Computed values

Calculations on the reaction O-H* + VO(OiPr)3 → O-VO(OiPr)2* + iPrOH (first ligand exchange) on hydroxylated α-Al2O3(0001), with 15.3 bridging OH per nm² (1.37 nm² cell) with transition-state theory on r2SCAN+rVV10 (remark: this method missed its lab check on barriers) yield a base-10 logarithm of the rate constant (s⁻¹) at 100 °C, with the adsorbed state as the initial state of -0.5, a base-10 logarithm of the rate constant (s⁻¹) at 200 °C, with the adsorbed state as the initial state of 2.2, a base-10 logarithm of the rate constant (s⁻¹) at 300 °C, with the adsorbed state as the initial state of 3.9 and a base-10 logarithm of the rate constant (s⁻¹) at 400 °C, with the adsorbed state as the initial state of 5.2.